First-principles data

compound  space group  case  method  remark  ΔEB(C 1s) relative to C_Si (q = 0) [eV]
alpha-quartz silicon(IV) oxide  P3221  defect pair of Cu at an interstitial site and a substitutional C impurity at the O site, charge -1, atom: C with 3 Si at 1.75 Å, part of the defect  PBEsol ΔSCF on r²SCAN geometries  such values missed their lab check  -10.85